Simulation summary

Cs6K3GaSb4 in P63/mmc / r²SCAN+rVV10 / stiffness coefficient c11 29.6 GPa / stiffness coefficient c12 10.0 GPa / stiffness coefficient c13 9.0 GPa / stiffness coefficient c33 27.5 GPa / stiffness coefficient c44 8.0 GPa